formula & case & method & remark & result \\
\hline
InGaZnO4 in a low-density amorphous state at 5.24 g/cm³ & O atom (bonded to 3 In; to 4 In without the defect; 3.53 Å from the defect) at interstitial H (charge -1; as a hydroxyl; nearest metals Zn at 2.4 Å, Zn at 2.4 Å, Ga at 2.6 Å, In at 2.9 Å and In at 3.5 Å) & r²SCAN & such values missed their lab check; a learned potential made the glass; it may ionize in a larger cell; metals trap two of the electrons, and in HSE06 such forms are almost never as stable as charge +1 & quadrupole coupling C_Q of ¹⁷O 1.93 MHz; field-gradient asymmetry η 0.65 \\
amorphous ternary oxide containing indium and zinc in a mole ratio of 1 to 1 & O atom (bonded to 3 In; to 3 In and 1 Zn without the defect; 2.42 Å from the defect) at an O vacancy (charge +2; the missing O was bonded to 4 In; nearest metals In at 2.1 Å, In at 2.3 Å, In at 2.3 Å, In at 2.6 Å and Zn at 3.0 Å) & r²SCAN & such values missed their lab check; a learned potential made the glass & quadrupole coupling C_Q of ¹⁷O 4.29 MHz; field-gradient asymmetry η 0.20 \\
amorphous In-Ga-Zn-O (In:Ga:Zn = 2:1:2) & O atom (bonded to 1 In, 1 Ga and 2 Zn at 1.84 to 2.27 Å), quenched sample no. 1, free of defects & HSE06 on r2SCAN geometries & such values missed their lab check; a learned potential made the glass & quadrupole coupling C_Q of ¹⁷O -4.11 MHz \\
amorphous In-Zn oxide (In:Zn = 1:3) & O atom (bonded to 3 In and 1 Zn; 3.74 Å from the defect) at an O vacancy holding two H (charge +2; as one H on metal and a hydroxyl; the missing O was bonded to 3 In and 1 Zn; nearest metals Zn at 2.1 Å, In at 2.1 Å, In at 2.2 Å, In at 2.7 Å and Zn at 2.8 Å) & HSE06 on r2SCAN geometries & such values missed their lab check; a learned potential made the glass & quadrupole coupling C_Q of ¹⁷O -1.67 MHz \\
amorphous ternary oxide containing indium and zinc in a mole ratio of 1 to 5 & O atom (bonded to 1 In and 3 Zn; to 4 Zn without the defect; 2.11 Å from the defect) at an O vacancy (charge +2; the missing O was bonded to 2 In and 2 Zn; nearest metals In at 1.8 Å, Zn at 2.2 Å, Zn at 2.5 Å, In at 2.9 Å and Zn at 3.2 Å) & r²SCAN & such values missed their lab check; a learned potential made the glass & quadrupole coupling C_Q of ¹⁷O -3.46 MHz; field-gradient asymmetry η 0.31 \\
amorphous In-Ga-Zn-O (In:Ga:Zn = 1:1:2) & O atom (bonded to 1 In, 1 Ga and 1 Zn; 3.27 Å from the defect) at interstitial H (charge -1; as a hydroxyl; nearest metals Zn at 2.3 Å, In at 2.5 Å, In at 2.8 Å, Zn at 2.8 Å and Ga at 3.1 Å) & HSE06 on r2SCAN geometries & such values missed their lab check; a learned potential made the glass; it may ionize in a larger cell; metals trap two of the electrons, and in HSE06 such forms are almost never as stable as charge +1; includes a lasting rearrangement of the glass & quadrupole coupling C_Q of ¹⁷O -3.14 MHz \\
amorphous Ga2O3 & O atom (bonded to 3 Ga; 3.19 Å from the defect) at an O vacancy (charge 0; the missing O was bonded to 3 Ga; nearest metals Ga at 1.7 Å, Ga at 1.9 Å, Ga at 3.1 Å, Ga at 3.2 Å and Ga at 3.7 Å) & r²SCAN & such values missed their lab check; a learned potential made the glass; includes a lasting rearrangement of the glass & quadrupole coupling C_Q of ¹⁷O 4.78 MHz; field-gradient asymmetry η 0.32 \\
amorphous In-Ga-Zn-O (In:Ga:Zn = 3:1:2) & O atom (bonded to 2 In and 1 Ga; 3.32 Å from the defect) at interstitial H (charge +1; as a hydroxyl; nearest metals Zn at 2.4 Å, In at 2.5 Å, Ga at 2.6 Å, Ga at 2.9 Å and In at 2.9 Å) & r²SCAN & such values missed their lab check; a learned potential made the glass; includes a lasting rearrangement of the glass & quadrupole coupling C_Q of ¹⁷O 4.81 MHz; field-gradient asymmetry η 0.57 \\
amorphous ternary oxide containing indium and gallium in a mole ratio of 3 to 1 & O atom (bonded to 3 In and 1 Ga; to 4 In without the defect; 3.00 Å from the defect) at an O vacancy holding one H (charge -1; as H on metal; the missing O was bonded to 3 In and 1 Ga; nearest metals In at 2.0 Å, Ga at 2.1 Å, In at 2.5 Å, In at 3.3 Å and In at 3.6 Å) & HSE06 on r2SCAN geometries & such values missed their lab check; a learned potential made the glass; it may ionize in a larger cell; metals trap two of the electrons, and in HSE06 such forms are almost never as stable as charge +1; includes a lasting rearrangement of the glass & quadrupole coupling C_Q of ¹⁷O 2.61 MHz \\
amorphous In2O3 & O atom (bonded to 4 In at 2.02 to 2.36 Å), quenched sample no. 4, free of defects & r²SCAN & such values missed their lab check; a learned potential made the glass & quadrupole coupling C_Q of ¹⁷O 1.87 MHz; field-gradient asymmetry η 0.42 \\
amorphous ternary oxide containing indium and zinc in a mole ratio of 1 to 2 & O atom (bonded to 3 In and 1 Zn at 2.01 to 2.24 Å), quenched sample no. 2, free of defects & r²SCAN & such values missed their lab check; a learned potential made the glass & quadrupole coupling C_Q of ¹⁷O 3.28 MHz; field-gradient asymmetry η 0.33 \\
amorphous In-Ga oxide (In:Ga = 2:1) & O atom (bonded to 3 In and 1 Ga at 1.82 to 2.39 Å), defect-free, quenched sample 2 & r2SCAN with semicore states & such values missed their lab check; a learned potential made the glass & quadrupole coupling C_Q of ¹⁷O -2.27 MHz \\